Simulation summary

At the PBEsol on HSE06 geometries level, interstitial Si in diamond cubic Si (Fd-3m) (charge +1, spin 1/2, about C3v symmetry, nucleus: Si with 4 Si at 2.35 to 2.39 Å, 5.19 Å from the atom with the most spin) (remark: this charge is never the stable one; rough, as it's sensitive to the k-mesh; the isotropic part lacks core polarization) shows a ²⁹Si isotropic hyperfine coupling constant of -4.90 MHz and an anisotropic ²⁹Si hyperfine constant b (A∥ = a + 2b) of -1.25 MHz.